Simulation summary

Mn2ZrSe4 (Cmmm) by r2SCAN → maximum atomic magnetic moment μ_max 4.36 μB, spontaneous magnetization 0.00 T, lowest energy among non-FM spin configurations, referenced to FM -73 meV per magnetic atom
HIClO (P-1, #2) by r2SCAN+D4 → calculated density 3.30 g/cm^3, E_hull (compound itself excluded from the hull) 237 meV atom⁻¹